tetragonal Ca1 Cu2 S4 Si1 (space group No. 121), +1.6% strain along the [100] axis, no transverse cell relaxation by HSE -> calculated E_g^dir 3.218 eV, strain-induced change in total energy 1.671 meV/atom, σ (uniaxial, tension positive) 1.654 GPa